Cr1 Hf3 N6 Ti2 (#6) / PBEsol / average of the 6 shortest interatomic distances from the Cr site 2.125 Å